Simulation summary

[rMS-RPBEl] hexagonal Hf3W3Ge2Si in P-62m, no. 189: DOS near E_F (about ±0.2 eV) = 0.929 states/eV per atom
[DFT (LDA)] NiAu4Ag in P4/mmm: DOS near E_F (about ±0.2 eV) = 0.439 states/eV per atom
[BEEF-vdW] tetragonal MoCu3 in P4/mmm, no. 123: DOS near E_F (about ±0.2 eV) = 0.514 states/eV per atom, mean Fermi velocity ⟨v_F⟩ = 5.100 10⁵ m/s
[DFT (r2SCAN)] HfVTi2N4 in Pmm2: DOS near E_F (about ±0.2 eV) = 0.539 states/eV per atom
[DFT (LDA)] tetragonal Fe4Al3 in I4/mmm, no. 139, +1.5% strain applied along the [001] axis: DOS near E_F (about ±0.2 eV) = 0.736 states/eV per atom, spin polarization ratio near the Fermi energy = -15.78 %, largest local spin magnetic moment μ_spin = 2.063 μB
[hybrid DFT (HSE06)] Hf2GaBi3 in P-4m2: DOS near E_F (about ±0.2 eV) = 0.319 states/eV per atom
[DFT (r2SCAN)] orthorhombic HfTa2NbC4 in Pmm2, no. 25, in the HfTa2VC4 lattice: DOS near E_F (about ±0.2 eV) = 0.300 states/eV per atom
[TM] tetragonal CdPbSb2 in I-42d, no. 122, in the CdSnSb2 lattice: DOS near E_F (about ±0.2 eV) = 0.086 states/eV per atom
[AM05] hexagonal Ni3In2Bi in P6/mmm, no. 191: DOS near E_F (about ±0.2 eV) = 0.671 states/eV per atom
[mBEEF] tetragonal ScZrAl in P4/nmm, no. 129: DOS near E_F (about ±0.2 eV) = 0.748 states/eV per atom
[r²SCAN+rVV10] cubic CaMg in Pm-3m, no. 221, in the CaZn lattice: DOS near E_F (about ±0.2 eV) = 0.756 states/eV per atom, mean Fermi velocity ⟨v_F⟩ = 5.764 10⁵ m/s, orientationally averaged unscreened plasma frequency = 5.886 eV, directionally averaged resistivity–mean free path product = 9.750 10⁻¹⁶ Ω m²
[MS-B86bl] tetragonal V3AgCu in I4mm, no. 107: DOS near E_F (about ±0.2 eV) = 0.803 states/eV per atom
[hybrid DFT (HSE06)] orthorhombic NaO8 in F222, no. 22 (remark: doubtful: it relaxed to a cell whose proportions differ from the given one's by over 8%): DOS near E_F (about ±0.2 eV) = 0.261 states/eV per atom
[DFT (PBEsol)] orthorhombic BaPtInSn2 in Imm2, no. 44: DOS near E_F (about ±0.2 eV) = 0.400 states/eV per atom, G_Hill = 26.69 GPa, Hill Young's modulus E_H = 70.66 GPa, orientationally averaged unscreened plasma frequency = 4.001 eV, directionally averaged resistivity–mean free path product = 20.61 10⁻¹⁶ Ω m², Poisson's ratio (Voigt–Reuss–Hill average) = 0.324
[r²SCAN+SOC] orthorhombic Mg5Cu3 in Cmmm, no. 65: DOS near E_F (about ±0.2 eV) = 0.280 states/eV per atom
[DFT (PBEsol)] tetragonal Zr4NiSn in I422, no. 97: DOS near E_F (about ±0.2 eV) = 1.179 states/eV per atom, G_Hill = 34.69 GPa, Hill Young's modulus E_H = 94.97 GPa, C11 = 171.4 GPa, C12 = 92.53 GPa, C13 = 100.8 GPa
[hybrid DFT (HSE06)] beta-Sn, under biaxial strain of +1.2% in the (100) plane: DOS near E_F (about ±0.2 eV) = 0.415 states/eV per atom, mean Fermi velocity ⟨v_F⟩ = 14.17 10⁵ m/s
[DFT (LDA)] tetragonal ZrAuAg2 in I4/mmm, no. 139: DOS near E_F (about ±0.2 eV) = 0.598 states/eV per atom, mean Fermi velocity ⟨v_F⟩ = 4.190 10⁵ m/s
[DFT (PBEsol)] rhombohedral Y2InP in R-3m, no. 166 (remark: doubtful: the average over energy may be far from the value at the Fermi level itself, and can even change the other way): DOS near E_F (about ±0.2 eV) = 0.507 states/eV per atom
[BEEF-vdW] Ti2Ru5Ir in Amm2: DOS near E_F (about ±0.2 eV) = 1.176 states/eV per atom
[DFT (r2SCAN)] orthorhombic Sc2NiZn in Amm2, no. 38, in the Y2NiZn lattice: DOS near E_F (about ±0.2 eV) = 0.995 states/eV per atom, mean Fermi velocity ⟨v_F⟩ = 2.659 10⁵ m/s
[DFT (PBEsol)] cubic CuCoZnGa in F-43m, no. 216: DOS near E_F (about ±0.2 eV) = 0.590 states/eV per atom, mean Fermi velocity ⟨v_F⟩ = 5.081 10⁵ m/s, spin polarization ratio near the Fermi energy = -14.08 %, G_Hill = 41.59 GPa, Hill Young's modulus E_H = 114.9 GPa, C11 = 171.4 GPa
[WC] cubic Ca3Sn in Pm-3m, no. 221: DOS near E_F (about ±0.2 eV) = 0.702 states/eV per atom
[HSE12s] cubic FeRhCoSi in F-43m, no. 216, uniaxial strain ∥ [001]: +2%, transverse dimensions constant: DOS near E_F (about ±0.2 eV) = 0.122 states/eV per atom, spin polarization ratio near the Fermi energy = 100 %, largest local spin magnetic moment μ_spin = 3.704 μB, strain energy = 4.326 meV/atom, σ (uniaxial, tension positive) = 5.528 GPa
[r²SCAN+rVV10] zinc-blende NiN, in the MnN lattice: DOS near E_F (about ±0.2 eV) = 0.832 states/eV per atom, mean Fermi velocity ⟨v_F⟩ = 5.253 10⁵ m/s, largest local spin magnetic moment μ_spin = 0.000 μB
[vdW-DF3-opt1] trigonal Ta2TiMoP4 in P3m1, no. 156: DOS near E_F (about ±0.2 eV) = 0.348 states/eV per atom
[HSEsol+SOC] monoclinic InAu2Sb in Pm, no. 6, -1.5% strain applied along the [010] axis (remark: doubtful: it relaxed to a cell whose proportions differ from the given one's by over 8%): DOS near E_F (about ±0.2 eV) = 0.317 states/eV per atom, mean Fermi velocity ⟨v_F⟩ = 10.21 10⁵ m/s, strain energy = 0.607 meV/atom, σ (uniaxial, tension positive) = -0.598 GPa
[vdW-DF-cx] trigonal PdIr2Si2 in P-3m1, no. 164: DOS near E_F (about ±0.2 eV) = 0.561 states/eV per atom
[DFT (r2SCAN)] cubic CaLaCuGa in F-43m, no. 216: DOS near E_F (about ±0.2 eV) = 0.638 states/eV per atom, mean Fermi velocity ⟨v_F⟩ = 4.562 10⁵ m/s
[DFT (LDA)] tetragonal AgSn2 in I4/mcm, no. 140: DOS near E_F (about ±0.2 eV) = 0.395 states/eV per atom
[r²SCAN+rVV10] monoclinic Ta5Mo in C2/m, no. 12: DOS near E_F (about ±0.2 eV) = 0.982 states/eV per atom
[hybrid DFT (HSE06)] gamma-TiCu, (110) biaxial strain, ε_∥ = +3%, ε_⊥ = 0: DOS near E_F (about ±0.2 eV) = 0.483 states/eV per atom, mean Fermi velocity ⟨v_F⟩ = 4.547 10⁵ m/s, strain energy = 25.06 meV/atom, mean in-plane normal stress in the tension-positive convention = 8.690 GPa